{"formula": "monoclinic ZrO2", "sg": "P2_1/c, no. 14", "case": "Os_Zr defect, charge-state-specific ground-state geometry", "xc": "DD-r2SCAN", "remark": "not checked against measurements", "V_rel (q = +1, EF = VBM) [Å3]": -1.8, "defect relaxation volume in charge state +1 at EF = E_CBM [Å3]": -1.5}